[ωB97X-D3(BJ)] TS of the protolysis Al(CH3)2Cl(g) + HCl(g) → Al(CH3)Cl2(g) + CH4(g), on the singlet surface: H-C distance (forming bond) = 1.65 Å, H-C Mayer bond order (forming bond) = 0.20
[optB88-vdW//r2SCAN+rVV10] SiOCH model surface of methylated a-SiO2 (2.8 Si-CH3/nm², 1.4 OH/nm²), reaction Ru(tmm)(CO)3 → Ru(tmm)(CO)2* + CO (Ru(tmm)(CO)3 = tricarbonyl(trimethylenemethane)ruthenium) at a full inhibitor layer of bis(dimethylamino)dimethylsilane (bound by SiMe2(NMe2)2 + H* → SiC4H12N* + C2H7N; 0.7 per nm²), 1.45 nm² periodic slab model (remark: not checked against measurements; from a constrained structure, not a true saddle; one patch of a glass that a learned potential made; the constraint may raise the top; the slab may have a lower form): transition-state energy (relative to the separated reactants) = 1.82 eV, activation barrier (from the adsorbed state) = 2.62 eV, shift of the transition-state energy by the inhibitor (inhibited less uninhibited surface, each at its best site) = 0.87 eV